| Compound | Space group | Case | Theory | Remark | Phonon-limited resistivity at 300 K [μΩ cm] |
|---|---|---|---|---|---|
| ZrV2N | P4/nmm, no. 129 | on the lattice of ZrTa2N | DFT-PBEsol | doubtful | 129.9 |
| Nb2CN | Cmc2_1, no. 36 | - | DFT-r2SCAN | - | 24.3 |
| NbWMo2 | F-43m, no. 216 | - | DFT-PBEsol | - | 5.8 |
| Zr3Ti3C4 | C2 | - | DFT-PBEsol | - | 72.7 |
| Sc2Ru3In | Cmmm, no. 65 | - | DFT-r2SCAN | - | 18.0 |
| Ti2Ge | I4/mcm, no. 140 | - | DFT-r2SCAN | - | 28.3 |
| Pd3AgCu2 | P-3m1, no. 164 | - | DFT-r2SCAN | - | 3.2 |
| MgY3O | Pm-3m, no. 221 | - | DFT-r2SCAN | - | 29.2 |
| Pd5InP | P4/mmm, no. 123 | - | DFT-PBEsol | - | 11.5 |
| Hf3TaC2N2 | P4/mmm, no. 123 | on the lattice of Hf3ZrC2N2 | DFT-PBEsol | - | 25.9 |
| PtB | I4_1/amd, no. 141 | on the lattice of NiB | DFT-r2SCAN | - | 15.0 |
| Sr2Ir3Cu | R-3m | - | DFT-PBEsol | - | 94.8 |